Ga4SnAs2Se (I-42m); TM; mean atomic volume 24.6 Å^3/atom